{"formula": "the reactant complex of the gas-phase protolysis PtF6 + N2H4 → Pt(NH2NH)F5 + HF", "case": "triplet", "xc": "ωB97X-D3(BJ)", "entropy relative to the separated reactants at 298 K and 1 bar [J/(mol K)]": -125.0, "net Hirshfeld charge on the first reactant moiety [e]": -0.62, "net spin population (α − β) on the first reactant moiety": 1.00}
{"formula": "product complex of the gas-phase protolysis Sc(Me-amd)3 + CH3OH → Sc(Me-amd)2(CH3O) + HMe-amd", "case": "singlet; HMe-amd: N,N'-dimethylacetamidine, Me-amd: N,N'-dimethylacetamidinate", "xc": "ωB97X-D3(BJ)", "entropy relative to the separated reactants at 298 K and 1 bar [J/(mol K)]": -158.9, "net Hirshfeld charge on the first reactant moiety [e]": 0.16}
{"formula": "reactant complex of the gas-phase ligand exchange Ru(Me-amd)2(CO)2 + BCl3 → Ru(Me-amd)Cl(CO)2 + BCl2N(C(CH3)(NCH3))(CH3)", "case": "singlet; Me-amd: N,N'-dimethylacetamidinate", "xc": "ωB97X-D3(BJ)", "entropy relative to the separated reactants at 298 K and 1 bar [J/(mol K)]": -208.2, "net Hirshfeld charge on the first reactant moiety [e]": 0.42}
{"formula": "initial complex formed by MoBr4 and Si2Cl6 en route to Mo(SiCl3)Br3 and SiBrCl3 via gas-phase silylation", "case": "triplet", "xc": "ωB97X-D3(BJ)", "entropy relative to the separated reactants at 298 K and 1 bar [J/(mol K)]": -149.0, "net Hirshfeld charge on the first reactant moiety [e]": -0.02, "net spin population (α − β) on the first reactant moiety": 2.00}
{"formula": "reactant adduct in the vapor-phase ligand-exchange step Sc(C2H5)Cl2 + Zn(C2H5)2 → Sc(C2H5)2Cl + Zn(C2H5)Cl", "case": "singlet", "xc": "ωB97X-D3(BJ)", "entropy relative to the separated reactants at 298 K and 1 bar [J/(mol K)]": -206.9, "additional inter-reactant Sc–Zn bond distance [Å]": 2.61, "MBO of the extra Sc–Zn bond between the two reactants": 0.16, "additional inter-reactant Sc–C bond distance [Å]": 2.62, "MBO of the extra Sc–C bond between the two reactants": 0.19, "additional inter-reactant Sc–H bond distance [Å]": 2.25}
{"formula": "the reactant complex of the gas-phase ligand exchange Ir(acac)(cod) + Al(CH3)3 → Ir(CH3)(cod) + Al(acac)(CH3)2", "case": "singlet; acac: acetylacetonate, cod: 1,5-cyclooctadiene", "xc": "ωB97X-D3(BJ)", "entropy relative to the separated reactants at 298 K and 1 bar [J/(mol K)]": -180.0, "net Hirshfeld charge on the first reactant moiety [e]": 0.33}
{"formula": "the reactant complex of the gas-phase protolysis WH2Cp2 + CH3CH2OH → WH2(CH3CH2O)Cp + CpH", "case": "singlet", "xc": "ωB97X-D3(BJ)", "entropy relative to the separated reactants at 298 K and 1 bar [J/(mol K)]": -146.9, "net Hirshfeld charge on the first reactant moiety [e]": 0.07}
{"formula": "reactant complex of the gas-phase ligand exchange TaH3Cp2 + AlCl3 → TaH2Cp2Cl + AlHCl2", "case": "singlet", "xc": "ωB97X-D3(BJ)", "entropy relative to the separated reactants at 298 K and 1 bar [J/(mol K)]": -172.3, "additional inter-reactant Ta–Al bond distance [Å]": 3.27, "MBO of the extra Ta–Al bond between the two reactants": 0.26, "net Hirshfeld charge on the first reactant moiety [e]": 0.36}